DFT results

* CsLi2Ba2CaF9 in P63/mmc, no. 194: r2SCAN ρ 4.79 g/cm3, cohesive energy Ec 4.88 eV atom⁻¹
* LiScZrO4 in Pmn21, no. 31: r2SCAN ρ 4.12 g/cm3, cohesive energy Ec 6.65 eV atom⁻¹
* Ca2FeTcO6 in P21/c: r2SCAN ρ 4.88 g/cm3, formation energy ΔEcp relative to the most competing phases 25 meV per atom, cohesive energy Ec 5.58 eV atom⁻¹, DOS at EF 0.09 per eV per atom
* RhBi3 in Pnma, no. 62: PBE ρ 10.78 g/cm3, formation energy ΔEcp relative to the most competing phases 13 meV per atom, cohesive energy Ec 3.47 eV atom⁻¹, DOS at EF 0.549 per eV per atom [experimental value: density = 11.34 g/cm³ (powder, 293 K, annealed at 250 C, immersion in CCl4)]
* CoNbO4 in I41md, no. 109: r2SCAN+U ρ 5.82 g/cm3
* NiCo2O6 in P-31m: r2SCAN ρ 4.92 g/cm3, formation energy ΔEcp relative to the most competing phases 76 meV per atom, cohesive energy Ec 4.43 eV atom⁻¹
* Ca2RuO4 in P21/c: r2SCAN ρ 4.63 g/cm3, formation energy ΔEcp relative to the most competing phases 24 meV per atom, cohesive energy Ec 5.50 eV atom⁻¹, DOS at EF 0.26 per eV per atom
* ScTaPt2Sn2 in I-42d, no. 122: r2SCAN ρ 11.39 g/cm3, formation energy ΔEcp relative to the most competing phases -107 meV per atom, cohesive energy Ec 5.91 eV atom⁻¹